Calculated properties

When the reaction SiH2Cl2(g) → SiH2Cl* + Cl* (dissociative adsorption; the two halves go to facing atoms of two dimer rows) at whichever two nearby dimer atoms give the lowest path (bare Si and bare Si) on 2×1-reconstructed clean Si(001) surface at +3.0% biaxial in-plane strain (2.51 nm² surface cell) is calculated with r2SCAN+rVV10 (remark: this method missed its lab check on barriers; a bare dimer is flat rather than buckled in some state; a barrierless path may exist; on this stretched face a flat dimer may be lower), the saddle-point energy relative to the separated reactants is -0.44 eV and the reverse barrier from an intermediate is 1.86 eV.
We ran HSE06 on r2SCAN+rVV10 geometries on antipolar orthorhombic Pbca Hf<sub>0.5</sub>Zr<sub>0.5</sub>O<sub>2</sub> with a carbon cation fraction of 3.12% (fully relaxed, single Zr<sub>16</sub>Hf<sub>15</sub>CO<sub>64</sub> SQS) (remark: not checked against measurements) and found that its relative energy with respect to the ferroelectric Pca2_1 phase is -7.4 meV per formula unit.
When substitutional N on the O site in amorphous Ga-Zn-O (Ga:Zn = 1:1) (on a threefold-coordinated O site with Ga (1.84, 1.89 Å) and Zn (1.91 Å) neighbors in the pristine host) is calculated with HSE (remark: a learned potential made the glass; not checked against measurements, and a related check on crystals missed; the RPA puts such levels lower in energy; one site in one model), the (+1/-1) thermodynamic transition level below the conduction band edge is 1.33 eV.
When interstitial F (F<sub>i</sub>) in quartz (SiO<sub>2</sub>) [P3<sub>2</sub>21, #154] (charge 0, spin 1/2, about C1 symmetry, nucleus: F with 1 Si at 1.62 Å, part of the defect, 3.64 Å from the atom with the most spin) is calculated with r2SCAN on HSE06 geometries (remark: in a test radical the isotropic part was over 25% off the all-electron value), the a<sub>iso</sub>(¹⁹F) is 3.96 MHz and the ¹⁹F dipolar hyperfine coupling T (A∥ = A<sub>iso</sub> + 2T) is 14.3 MHz.
We ran optB88-vdW//r2SCAN+rVV10 on the reaction HfCl4 → HfCl4* (between the inhibitors) at a full inhibitor layer of 3-hexyne (bound by hexyne + H* → C6H11*; 2.7 per nm²) on amorphous TiO<sub>2</sub> surface with an OH density of 4.1 nm⁻² (1.46 nm² supercell) (remark: not checked against measurements; one patch of a glass that a learned potential made) and found that its reaction energy with the products still adsorbed, referenced to the separated reactants is -1.91 eV.
We ran ωB97X-D3(BJ) on gaseous VBr2 (name: vanadium dibromide) and found that its r(V-Br) (center to ligand) is 2.352 Å and its Br-V-Br bond angle is 180 degrees.
When interstitial Au (Au<sub>i</sub>) in orthorhombic HfO<sub>2</sub> [Pca2<sub>1</sub>, #29] (μ<sub>i</sub> = μ<sub>i</sub>(pure element) for every species) is calculated with rev-vdW-DF2 with HSE06 band edges (remark: a lower state may be missing; not checked against measurements), the energy of defect formation with the Fermi level at the gap centre is 7.33 eV and the lowest-formation-energy charge state at midgap is 1 e.
We ran ωB97M-V//ωB97X-D3(BJ) on the gas-phase dissociation Rh(Me-amd)(cod) → Rh(Me-amd) + cod (Me-amd: N,N'-dimethylacetamidinato, cod: 1,5-cyclooctadiene) (remark: not checked against measurements; a ground state's spin is unsure) and found that its BDE(0 K) is 3.54 eV.
When an added Mo atom in a-W<sub>39</sub>Si<sub>23</sub>N<sub>38</sub> (relaxed from the largest voids, site-averaged) is calculated with PBEsol on r2SCAN geometries (remark: not checked against measurements; a learned potential made the glass; the glass settled further at some sites), the heat of solution relative to bulk Mo is -0.22 eV.
We ran HSE on P42/nmc-phase HfO<sub>2</sub> whose cation sites are 6.25% Mn and whose O sites are 3.12% vacant, the vacancies compensating the dopant (fully relaxed, single Hf<sub>30</sub>Mn<sub>2</sub>O<sub>62</sub> SQS) (remark: not checked against measurements; the tetragonal cell is distorted, and is tetragonal only on average) and found that its mean optical dielectric constant is 4.37.
When an isolated Xe⁰–Os⁰ atom pair (lowest-energy spin-unrestricted solution found) is calculated with scalar-relativistic r2SCAN, the number of unpaired electrons (n<sub>α</sub> − n<sub>β</sub>) at r = 0.9 Å is 0.00, the number of unpaired electrons (n<sub>α</sub> − n<sub>β</sub>) at r = 1 Å is 0.00, the number of unpaired electrons (n<sub>α</sub> − n<sub>β</sub>) at r = 1.1 Å is 0.00, the number of unpaired electrons (n<sub>α</sub> − n<sub>β</sub>) at r = 1.2 Å is 2, the number of unpaired electrons (n<sub>α</sub> − n<sub>β</sub>) at r = 1.3 Å is 2 and the number of unpaired electrons (n<sub>α</sub> − n<sub>β</sub>) at r = 1.4 Å is 2.
We ran GGA-PBEsol on an open step edge running parallel to [11-2] on N-terminated (111) terraces of cubic TiN [Fm-3m, #225] (unreconstructed, one layer high, from the vicinal (375) surface with terraces 7.4 Å wide, second lowest-energy edge termination in PBEsol at midway chemical potentials, whose least coordinated atom is N with 2 neighbours, stoichiometric, for the Ti atom with 5 neighbours within 2.53 Å) and found that its outward displacement from the bulk position normal to the vicinal surface is 0.12 Å, its mean bond-length relaxation (d − d<sub>bulk</sub>)/d<sub>bulk</sub> is -1.9 % and its occupied d-band center relative to the Fermi level is -3.20 eV.
When H<sub>2</sub> on amorphous Si<sub>3</sub>N<sub>4</sub> (4.3 NH<sub>2</sub> and 4.3 NH per nm²) (associative (non-dissociative) adsorption at 0.86 nm⁻²) is calculated with RPBE-D3//r2SCAN+rVV10 (remark: not checked against measurements; one small patch, and a learned potential made the glass; the surface is metastable, as it has a lower form), the electronic adsorption energy ΔE<sub>ads</sub>, exothermic negative is -0.13 eV.
When the reaction Ge-H* + HfCl4 → Ge-HfCl3* + HCl (ligand exchange on a hydrogen-ended surface) on Ge(100)-(2×1)-H with singly H-terminated dimer atoms (1.28 nm² surface cell) is calculated with transition-state theory on rev-vdW-DF2//r2SCAN+rVV10 (remark: not checked against measurements; the products lie above the transition state), the common logarithm of the barrier-crossing frequency per free site, in s⁻¹, from the gas at 1 Torr and 100 °C is -11.4, the common logarithm of the barrier-crossing frequency per free site, in s⁻¹, from the gas at 1 Torr and 200 °C is -8.6, the common logarithm of the barrier-crossing frequency per free site, in s⁻¹, from the gas at 1 Torr and 300 °C is -6.8, the common logarithm of the barrier-crossing frequency per free site, in s⁻¹, from the gas at 1 Torr and 400 °C is -5.5, the log10(k/s⁻¹) from the adsorbed state at 100 °C is -5.3 and the log10(k/s⁻¹) from the adsorbed state at 200 °C is -1.4.
When CH<sub>3</sub>CCH/Mo(111) is calculated with r2SCAN+rVV10//rev-vdW-DF2 (remark: the same calculation in rev-vdW-DF2 missed its lab check on binding energies), the ΔG of adsorption at 200 °C and a pressure of 10 Pa, harmonic adsorbate model is -2.23 eV, the ΔG of adsorption at 300 °C and a pressure of 10 Pa, harmonic adsorbate model is -1.96 eV and the ΔG of adsorption at 400 °C and a pressure of 10 Pa, harmonic adsorbate model is -1.69 eV.
We ran r²SCAN on the 13 O atoms (those within 4 Å of the defect) at an O vacancy holding one H (charge +1; as H on metal; the missing O was bonded to 3 In and 1 Ga; nearest metals In at 2.0 Å, In at 2.2 Å, In at 2.3 Å, Ga at 2.8 Å and Zn at 3.2 Å) in amorphous mixed oxide of indium, gallium and zinc in the atomic proportions 3:1:2 (remark: not checked against measurements; a learned potential made the glass; without the cell's charged background, about 0.2 eV higher per unit of positive charge) and found that its initial-state contribution to the mean oxygen 1s binding-energy shift from the same atoms in the absence of the defect is 0.07 eV.
We ran LAK ΔSCF on r2SCAN geometries on an O atom (of a hydroxyl; neighbours Ga at 1.96 Å (which has 4 O), Ga at 2.20 Å (5 O), In at 2.37 Å (5 O); H at 0.976 Å; 0.98 Å from the defect) at interstitial H (charge -1; as a hydroxyl; nearest metals Ga at 2.5 Å, Ga at 2.6 Å, In at 2.8 Å, Ga at 3.1 Å and Ga at 3.1 Å) in amorphous In-Ga-Zn oxide (In:Ga:Zn = 2:1:1) (remark: a learned potential made the glass; it may ionize in a larger cell; metals trap two of the electrons, and in HSE06 such forms are almost never as stable as charge +1; includes a lasting rearrangement of the glass; without the cell's charged background, about 0.2 eV higher per unit of positive charge) and found that its ΔBE(O 1s) relative to the O mean in the defect-free film is 1.60 eV.
When Hf<sub>0.5</sub>Zr<sub>0.5</sub>O<sub>2</sub>:Ga (6.25 cat%) in the monoclinic P21/c phase with compensating V_O on 1.56% of sites (Hf<sub>15</sub>Zr<sub>15</sub>Ga<sub>2</sub>O<sub>63</sub> SQS supercell, one configuration, matched to the polar phase's (001) plane at -3% biaxial strain, own lowest-energy orientation) is calculated with HSE06 on r2SCAN+rVV10 geometries (remark: not checked against measurements), the calculated energy gap (counting any defect levels) is 5.3 eV.
We ran r2SCAN+rVV10 on the reaction Si-O + HF → Si-F + H-O of one molecule with one Si-O bond in Al<sub>2</sub>SiO<sub>5</sub> glass (at a 1.7 Å scissile bond chosen as representative, where the attacked silicon has 4 O ligands and the leaving oxygen binds 2 Si and 1 Al at 92° and 139° to the bond) (remark: not checked against measurements; a learned potential made the glass; other bonds change too; the search is unsure in glasses with a metal; includes a lasting rearrangement of the glass) and found that its relative energy ΔE of the reactant complex (free gas + empty glass = 0) is -0.37 eV.
We ran transition-state theory on rev-vdW-DF2//r2SCAN+rVV10 on the reaction HfCp2Cl2 → Hf(C5H5)2Cl* + Cl* (HfCp2Cl2 = dichlorobis(cyclopentadienyl)hafnium) at a full inhibitor layer of (dimethylamino)trimethylsilane (bound by SiMe3(NMe2) → SiC5H14N* + ½ H2; 2.0 per nm²) on clean (110) facet of W (1.48 nm² supercell, gas pressure 10 Pa) (remark: not checked against measurements; its electronic state is in doubt; the inhibitors move aside, over an unknown barrier; with estimated vibrations) and found that its base-10 logarithm of the unimolecular rate constant from the adsorbed state in s⁻¹ at 250 °C is 1.3.
When w-AlN with 16.7% Sc on the cation sublattice, ordered as complete columns parallel to c (Al<sub>40</sub>Sc<sub>8</sub>N<sub>48</sub> supercell, zero stress, monodomain) is calculated with DFT-LDA, the piezoelectric coefficient e<sub>33</sub> is 2.18 C/m2, the piezoelectric coefficient e<sub>31</sub> is -0.75 C/m2, the piezoelectric coefficient e<sub>15</sub> is -0.32 C/m2 and the effective piezoelectric stress coefficient e<sub>31</sub>,f of a clamped film is -1.74 C/m2.
When the rock-salt TaC(001) / bcc W(110) junction (stacking from bottom to top, 5:7 coincidence cell, strain ≤ 0.3%, close-packed rows rotated by 9° from one crystal to the next) is calculated with PBEsol + SOC + Landauer transport (remark: the same calculation in r2SCAN missed its lab check on sharp joins of pure metals; an idealized interface), the specific resistance is 2.14 fΩ m², the average interface reflection coefficient for electrons coming from the TaC below is 67.5 %, the average probability that an electron coming from the upper W is reflected is 60.3 % and the area-normalised Landauer conductance, G/A is 0.2982 ×10¹⁵ S/m².
We ran PBEsol ΔSCF on r2SCAN+rVV10 geometries on a C atom (bonded to F, and to 3 Ir of the surface) of intact adsorbed CF on uncovered (111) face of iridium (θ = 0.98 nm⁻²) (remark: its lab check passed, but had no case like this) and found that its C 1s BE (vs. E<sub>F</sub>, one-point calibration to experiment) is 285.87 eV.
We ran r2SCAN+rVV10 on r2SCAN geometries on cleavage along a (10-10) plane doped with P at N sites in hexagonal AlN [P6<sub>3</sub>mc, #186] (wurtzite, 1.62 P atoms/nm² (1 per 4 primitive surface cells), charge-neutral supercell, cleaved across an interlayer spacing of 1.79 Å, both faces terminated by Al and N) (remark: not checked against measurements) and found that its change in unrelaxed cleavage energy per P atom with respect to the pristine crystal is -1.82 eV, its maximum traction under rigid separation (estimated at the r2SCAN peak-traction opening) is 42.8 GPa and its relative change in peak traction compared with the pure crystal, estimated at the r2SCAN peak opening is -5.5 %.
We ran ωB97M(2)//PBE0-D3(BJ) on the gas-phase reaction [ZnH(OMe)]2 → 2 ZnH(OMe) (remark: not checked against measurements) and found that its dissociation enthalpy ΔH at 298 K is 170.4 kJ/mol.
When e + AlH<sub>2</sub>(C2H3) → AlH<sub>2</sub>⁻ + C<sub>2</sub>H<sub>3</sub> (dissociative attachment, gas phase) is calculated with ωB97M-V//ωB97X-D3(BJ) (remark: not checked against measurements), the minimum energy thermochemically required for the reaction at 0 K is 2.86 eV.
When the aqueous cleavage of the Si-F bond of Si(OSiH3)(OH)2-F (a cluster model of fluorinated SiO2) by OH⁻ (microsolvated by 3 extra waters, 1 mol/L etchant, associative route) is calculated with ωB97M-V/SMD//B3LYP-D4 (remark: this method missed its lab check), the electronic complexation energy (reactant complex minus separated reactants) is -104.4 kJ/mol, the ΔE<sub>el</sub>(separated reactants → TS1, Si–O formation + 2 H transfers) is -53.2 kJ/mol, the electronic energy of the intermediate (IM, adduct) relative to the separated-reactant asymptote is -116.3 kJ/mol, the E<sub>el</sub>(TS2, Si–F cleavage) − E<sub>el</sub>(separated reactants) is -98.6 kJ/mol and the relative electronic energy of the product complex (separated reactants set to zero) is -116.6 kJ/mol.
When Li2AgPb [F-43m] (r2SCAN structure) is calculated with r2SCAN + Boltzmann transport with a constant mean free path (remark: this method missed its lab check), the single-band carrier concentration at 295 K from the absolute value of the mean R<sub>H</sub> is 2.63 ×10²² cm⁻³ and the Hall-effect mobility at 295 K per nm of carrier mean free path is 1.85 cm²/Vs.
When gaseous Ti(NMe2)4⁺ (doublet, cation of: tetrakis(dimethylamido)titanium (TDMAT)) is calculated with ωB97X-D3(BJ), the Hirshfeld charge q(Ti) is 0.52 e, the Hirshfeld charge of the most electron-rich dimethylamido ligand is 0.03 e, the most positive Hirshfeld partial charge on a single N(CH3)2 ligand is 0.39 e, the Ti Hirshfeld spin population is -0.03, the minimum Hirshfeld fragment spin population ρ<sub>s</sub> among the NMe₂ ligands is 0.02 and the max Hirshfeld ρ<sub>spin</sub> (one NMe2 ligand) is 0.93.
We ran GGA-PBEsol on Mn segregant at the O-terminated Cu(111)/SiO<sub>2</sub>(0001) coincidence interface (SiO<sub>2</sub> as α-quartz) (solute coverage 1 atom per 0.66 nm², 4:1 coincidence cell, 0° rotation, SiO<sub>2</sub> strained 2.8% and 2.8%) (remark: not checked against measurements; an idealized interface, with no sites tried inside the SiO2) and found that its min E<sub>seg</sub> vs. substitutional solute in bulk Cu (E<sub>seg</sub> < 0: segregation favored) is -0.97 eV.
We ran ωB97M-V//ωB97X-D3(BJ) on the H⁻ + Se(SiH<sub>3</sub>) dissociation channel of isolated SeH(SiH<sub>3</sub>)⁻ (remark: not checked against measurements; the ion is at best metastable) and found that its dissociation energy (T = 0 K) is 2.16 eV.
When gaseous SOF4 (name: thionyl tetrafluoride) is calculated with PBE0-D3(BJ)//ωB97X-D3(BJ) (remark: this method's mean absolute error is over its lab check's limit), the adiabatic electron affinity EA_ad is 2.47 eV.